MS1 gives trigonal CaCd₅P₄ (P-3m1) a volume of 22.1 Å³ per atom.